First-principles data

crystal  space group  system  functional  remark  surface formation energy [J m⁻²]
Fe6AlAsN2  I-42m  (100) surface, 10.4 Å film  PET-OMat-S (machine-learned potential)  -  1.6
MgHg2S2Se  P3m1  (11-20) surface, 8.4 Å film  DFT (PBE)  doubtful: it includes the strain energy of another functional's geometry  0.3